Within r2SCAN, titanium dioxide(B) (uniaxial [010] strain of -1%) is found to have a maximum distance from Ti to its first-shell neighbors of 2.147 angstrom and a mean transverse normal strain of 0.310 %.